Simulation summary

We ran SevenNet-0 (machine-learned potential) on ZrSe$_{2}$ (I4$_{1}$/amd) (remark: doubtful: it includes the strain energy of another functional's geometry) and found that its energy relative to the P42/nmc structure is -12.67 meV/atom.

We ran GFN1-xTB (tight binding) on ZrS$_{2}$ (Pa$\bar{3}$) and found that its energy relative to the P42/nmc structure is -36.83 meV/atom.

When monoclinic HfO$_{2}$ (P2$_{1}$/c) is calculated with DFT-PBE (remark: doubtful: it includes the strain energy of another functional's geometry), the energy relative to the P42/nmc structure is -47.24 meV/atom.

We ran PBE+D3(BJ) on low-temperature GeS$_{2}$ (Fdd2) and found that its energy relative to the P42/nmc structure is -11.31 meV/atom.

We ran DFT-r2SCAN on anatase-type ZrO$_{2}$ (remark: doubtful: it includes the strain energy of another functional's geometry) and found that its energy relative to the P42/nmc structure is 17.60 meV/atom.

When HfS$_{2}$ (P2$_{1}$/c) is calculated with PET-MAD-S 1.6 (machine-learned potential), the energy relative to the P42/nmc structure is -189.9 meV/atom.

We ran revPBE on rutile TiO$_{2}$ (remark: doubtful: it includes the strain energy of another functional's geometry) and found that its energy relative to the P42/nmc structure is -119.1 meV/atom.